In the lab, CsMgI3 (P63/mmc) shows a band gap of 4.8 eV (CsNiCl3 type, approximate value). According to DFT (LDA), CsMgI3 in P63/mmc has a calculated electronic band gap of 3.01 eV.
According to DFT (r2SCAN), IrTi3Si4 in Pm, monoclinic (biaxially strained by +0.5% in the (001) plane) has a V/N of 14.4 Å³/atom.
At the DFT (LDA) level, SnHf3O8 in P-43m, cubic (2.5 GPa) shows a unit-cell parameter a of 5.018 Å, a ρ_calc of 10.28 g/cm³, a mean nearest-neighbour distance of 2.037 Å, a minimum first-shell coordination distance d_min of O of 1.964 Å, a distance from O to its farthest first-shell neighbor of 2.089 Å and a relative volume change of -0.958 %.
According to DFT (PBE), DyFe4Bi12 in Immm has a V/N of 26.6 Å³/atom.